* Rb$_{4}$KCuSb$_{2}$ (R$\bar{3}$m): r²SCAN+rVV10 shifted to the HSE06 gap ordinary refractive index at 589 nm 3.01, n$_{c}$(589 nm) 4.08
* SrGaSiH (P3m1): r²SCAN shifted to the HSE06 gap ordinary refractive index at 589 nm 4.90, n$_{c}$(589 nm) 3.96
* Ni2P2O7 (C2/m): r²SCAN+U shifted to the HSE06 gap principal index of refraction at λ = 589 nm with vibration direction 7° from c 1.74, refractive index at 589 nm for light polarized along b 1.76, refractive index at 589 nm nearly parallel to a* 1.76
* PbZrSiO5 (C2/c): r²SCAN shifted to the HSE06 gap+SOC n(589 nm) at 5° from the a axis 2.05, index of refraction at 589 nm almost perpendicular to the ab-plane 2.08, refractive index at 589 nm for light polarized along b 2.12
* Cs$_{3}$K$_{2}$PuF$_{9}$ (P$\bar{3}$m1): r²SCAN shifted to the HSE06 gap ordinary refractive index at 589 nm 1.45, n$_{c}$(589 nm) 1.47
* Rb$_{3}$Cl$_{2}$F (Immm): r²SCAN+rVV10 shifted to the HSE06 gap RI at 589 nm (along a) 1.54, refractive index at 589 nm for light polarized along b 1.54, n$_{c}$(589 nm) 1.55
* Ba(OH)Br·4H$_{2}$O (P$\bar{1}$): r²SCAN+rVV10 shifted to the HSE06 gap refractive index at 589 nm for light polarized at 36° to b 1.60, index of refraction at 589 nm almost perpendicular to the ab-plane 1.61, n(589 nm) at 35° from the a axis 1.62
* KLiMn(CO$_{3}$)(PO$_{4}$) (P2$_{1}$): r²SCAN+U shifted to the HSE06 gap n(589 nm) at 25° from the a axis 1.58, refractive index at 589 nm for light polarized along b 1.69, principal index of refraction at λ = 589 nm with vibration direction 24° from c 1.72
* RbTbCdTe$_{3}$ (Cmcm): r²SCAN+rVV10 shifted to the HSE06 gap RI at 589 nm (along a) 2.97, refractive index at 589 nm for light polarized along b 2.70, n$_{c}$(589 nm) 2.91
* Bi$_{2}$ZrS$_{5}$ (Cmcm): r²SCAN+rVV10 shifted to the HSE06 gap RI at 589 nm (along a) 3.87, refractive index at 589 nm for light polarized along b 3.32, n$_{c}$(589 nm) 4.09
* C$_{4}$H$_{9}$NaO$_{7}$ (P$\bar{1}$): r²SCAN+rVV10 shifted to the HSE06 gap refractive index at 589 nm for light polarized at 8° to b 1.44, n(589 nm) at 12° from the a axis 1.56, principal index of refraction at λ = 589 nm with vibration direction 19° from c 1.79
* C14H10CdN6Zn (Cccm): r²SCAN+rVV10 shifted to the HSE06 gap RI at 589 nm (along a) 1.66, refractive index at 589 nm for light polarized along b 1.55, n$_{c}$(589 nm) 1.72